First-principles data

Compound; Space group; Case; Method; Density of states within about 0.4 eV of the Fermi energy [states/eV per atom]
W₃TaS₈; Imm2, orthorhombic; -; r2SCAN meta-GGA; 0.222
Al₆NiCo₅; P2/m, monoclinic; indium substitutional on aluminum (site 3 of 3), 1 in 18; HSE06 hybrid DFT; 0.286